First-principles data

r2SCAN+rVV10 gives TiFe [Pm-3m] a m_spin(Ti) of 0.00 Bohr magnetons and a m_spin(Fe) of 0.00 Bohr magnetons.